Simulation summary

amorphous InGaZnO4 of low density (5.24 g/cm³), O atom (bonded to 2 In and 1 Zn; to 2 In and 2 Zn without the defect; 1.92 Å from the defect) at interstitial H (charge +1; as a hydroxyl; nearest metals Zn at 2.6 Å, Zn at 2.6 Å, In at 2.8 Å, In at 2.9 Å and Ga at 3.2 Å) by r²SCAN (remark: such values missed their lab check; a learned potential made the glass) => ¹⁷O quadrupole coupling C_Q (eQV_zz/h) 2.71 MHz, quadrupolar asymmetry parameter ηQ 0.50
CH3C(CH)O adsorbed on Ir(211) by optB88-vdW//rev-vdW-DF2 (remark: the same calculation in rev-vdW-DF2 missed its lab check) => formation energy referenced to gas-phase CH4, H2O and H2 1.75 eV
Zr(MeCp)2Me(OMe) adsorbed on α-cristobalite SiO2(101) with 4.9 single silanols per nm², coverage 0.61 per nm², intact by r2SCAN+rVV10 (remark: this method missed its lab check) => adsorption energy (negative if bound) -1.14 eV
amorphous Al2O3 on amorphous SiO2, O atom (bonded to 2 Si at 1.67 to 1.81 Å and 1 Al at 1.89 Å; 4.6 Å from the defect's centre; 0.5 Å into the amorphous Al2O3 from the interface) at an O vacancy (charge +2; 1.7 Å into the amorphous SiO2 from the interface) in a stack by HSE06 (remark: one small model of the interface; atoms move off their sites; not converged with the cell's size) => IAO partial charge on O in the ground state -0.85 e